Computed values

Q: What does HSE06 give for an N vacancy near the interface of Si$_3$N$_4$ on the polar faces of Al$_{0.25}$Ga$_{0.75}$N (2.3 Å from the N-face Al$_{0.25}$Ga$_{0.75}$N (000$\bar{1}$) interface (interface 2) into the amorphous Si$_3$N$_4$, bonded to 3 Si) (remark: one site in one model; one charge is only metastable; the glass itself may hold the carrier; the defect moves or rebonds away from this site; includes a wider rearrangement of the stack; a lower state of another sort isn't counted; not converged with the cell's size; this method missed its lab check)?
A: The ε(+3/+2) − E$_{VBM}$, Al$_{0.25}$Ga$_{0.75}$N is 4.55 eV, the (+3/+2) charge transition level below the CBM of Al$_{0.25}$Ga$_{0.75}$N is -0.83 eV, the E$_t$ − E$_v$ (+3/+2), a-Si$_3$N$_4$ is 3.97 eV and the trap depth below the conduction band of amorphous Si$_3$N$_4$, +3/+2 transition is 0.47 eV.